compound; symmetry; method; E_f [eV/atom]
Ge9C; Cm, monoclinic; PET-OMAD-S (machine-learned potential); 0.20